DFT results

crystal & system & theory & remark & result \\
\hline
perovskite SrHfO3 with 2 N for O and 1 O vacancy in 8 formula units & lowest arrangement found, stress-free, space group P1, pseudocubic axes a ≤ b ≤ c, single domain at 0 K and fixed strain & DFT-LDA & the same calculation in r2SCAN+rVV10 missed its lab check & mean static permittivity 28.2; static permittivity along a 28.3; static permittivity along b 28.7; static permittivity along c 27.6 \\
non-crystalline HfO$_{2}$ carrying 6.7 OH per nm² of surface & C atom (bonded to 3 H and Si; one of 3 alike) of intact adsorbed SiMe3(OMe), surface coverage 0.84 nm⁻² & r2SCAN+rVV10 & one small patch, and a learned potential made the glass & bond length C-H 1.09 Å; bond length C-Si 1.86 Å; height above the adsorbate-free surface's top heavy atom 0.0 Å \\